Simulation summary

crystal	space group	case	theory	result
HfTe2	P-3m1	-	RPBE	density of states within about 0.2 eV of the Fermi level 0.287 states/eV per atom; mean Fermi velocity 5.050 10⁵ m/s
Al2PAs	R-3m	-	DFT-LDA	density of states within about 0.2 eV of the Fermi level 0.335 states/eV per atom; mean Fermi velocity 7.091 10⁵ m/s
VMoPt4(100) surface	C2/m, #12	16.8 Å thick	DFT (PBE)	density of states within about 0.2 eV of the Fermi level 0.947 states/eV per atom
TaNbC2	C2/m	(100) surface, 11.0 Å film	DFT (PBEsol)	density of states within about 0.2 eV of the Fermi level 0.385 states/eV per atom